Calculated properties

monoclinic As1 Sb3 Se4 Te2 [Pm, #6] was studied in vdW-DF3-opt1, where its volume equals 27 Å³ per atom. tetragonal Ge2 Pd1 Sr1 Zn1 [I-4m2, #119] (on the lattice of SrMgPdGe2) was studied in HSE06, where its density of states within about 0.2 eV of the Fermi level equals 0.293 states/eV per atom. LiZrBi [P4/nmm] was studied in HSEsol, where its lowest optical phonon at the zone centre (negative if imaginary) equals 63.51 cm⁻¹. monoclinic Mo3 S1 Se4 Te1 [Cm, #8] was studied in r2SCAN+D3(BJ), where its volume equals 21 Å³ per atom. Within r2SCAN, tetragonal As2 B1 Ga1 [P-4m2, #115] (at 6 GPa) is found to have a lowest optical phonon at the zone centre (negative if imaginary) of 115.3 cm⁻¹, a mean lattice thermal conductivity at 300 K of 70.19 W/(m K), a lattice thermal conductivity across the c axis at 300 K of 75.12 W/(m K) and a mean lattice thermal conductivity at 300 K with a single isotope of each element of 74.14 W/(m K). Within HSE06, rhombohedral Cl1 Cs1 F6 [R-3m, #166] (+1% uniaxial strain along [11-20]) is found to have a computed band gap of 4.6 eV. Within PBEsol, orthorhombic ordered Ba0.5Sr0.5PbO3 [Imm2, #44] is found to have a lowest optical phonon at the zone centre (negative if imaginary) of -74.59 cm⁻¹. Within r2SCAN, trigonal As1 B1 Ga1 Sb1 [P3m1, #156] (remark: doubtful) is found to have a density of states within about 0.4 eV of the Fermi level of 0.100 states/eV per atom. Within PBEsol, In4PAsSb2 [R3m] is found to have an elastic constant C44 of 20.57 GPa, a Poisson's ratio (Hill average) of 0.304, a Vickers hardness (empirical estimate) of 3.375 GPa, a longitudinal speed of sound in a polycrystal of 3.805 km/s, a transverse speed of sound in a polycrystal of 2.018 km/s and an elastic Debye temperature of 214.7 K. Within rVV10, Zr2SnS5Te [P1] is found to have a bulk modulus of 31 GPa. Within PBEsol, hexagonal Pb1 Sc3 [P6_3/mmc, #194] is found to have a volume of 23 Å³ per atom. Within LDA, tetragonal ordered Cs1.5Rb0.5S [P-4m2, #115] is found to have a formation energy of -1.1 eV per atom. Within rVV10, triclinic Pt1 S4 Se2 Te2 Ti3 [P1, #1] is found to have a volume of 23 Å³ per atom. Within PBEsol, hexagonal Ca1 Ni1 Zn4 [P-6m2, #187] (on the lattice of CaNiCu4) is found to have a resistivity times mean free path, ρλ (along c) of 7.879 10⁻¹⁶ Ω m². Within PET-MAD-S 1.6 (machine-learned potential), monoclinic ordered In0.6Ga0.4P0.4As0.6 [C2, #5] (remark: without LO-TO splitting) is found to have a highest zone-center phonon frequency of 335 cm⁻¹. Cu3In2GaTe6 [Cm] was studied in PBEsol, where its volume equals 29 Å³ per atom.